| Compound | Symmetry | System | Functional | Remark | Result |
|---|---|---|---|---|---|
| rhombohedral Li6TeO6 | R-3, no. 148 | +2.4% biaxial strain in the (0001) plane | PBEsol | doubtful | hole mass (harmonic mean over directions) 6.391 m_e |
| Ga3AlO6 | Cm | - | LDA | - | hole mass (harmonic mean over directions) 3.362 m_e |
| trigonal Hf2S3Se | P3m1, no. 156 | - | PBE+D3(BJ) | - | hole mass (harmonic mean over directions) 0.309 m_e |
| half-Heusler LiZnAs | F-43m, no. 216 | - | revPBE | - | hole mass (harmonic mean over directions) 0.097 m_e; shear modulus (Hill average) 38.22 GPa; Young's modulus (Hill average) 91.76 GPa; elastic constant C11 96.45 GPa; elastic constant C12 28.32 GPa |
| trigonal MgSn3Zn2O6 | P3m1, no. 156 | - | r²SCAN+rVV10 | doubtful | hole mass (harmonic mean over directions) 1.137 m_e |
| cubic BaCaTi2O6 | Fm-3m, no. 225 | +1.5% biaxial strain in the (111) plane, other dimensions held | optB88-vdW | doubtful: the result may have an error that comes from the set-up or the analysis | hole mass (harmonic mean over directions) 1.255 m_e |
| orthorhombic InGaAl4P6 | C222, no. 21 | - | PBEsol | - | hole mass (harmonic mean over directions) 0.293 m_e |
| tetragonal BaPbTi2O6 | P4/mmm, no. 123 | - | r2SCAN | doubtful | hole mass (harmonic mean over directions) 1.099 m_e |
| tetragonal Sr2TiSnO6 | I4/m, no. 87 | on the lattice of Sr2HfSnO6 | PBEsol | doubtful | hole mass (harmonic mean over directions) 1.710 m_e |
| monoclinic Sc2GaAlO6 | Cm, no. 8 | at 7.5 GPa | PBE | doubtful | hole mass (harmonic mean over directions) 5.296 m_e |
| hexagonal MgSe | P6_3mc, no. 186 | on the lattice of MgS | r2SCAN | - | hole mass (harmonic mean over directions) 0.630 m_e |
| tetragonal MgTaNbO6 | P-42_1m, no. 113 | +3% biaxial strain in the (100) plane | PBEsol | - | hole mass (harmonic mean over directions) 2.204 m_e; energy relative to the unstrained cell 17.66 meV/atom; mean in-plane stress, positive in tension 8.278 GPa |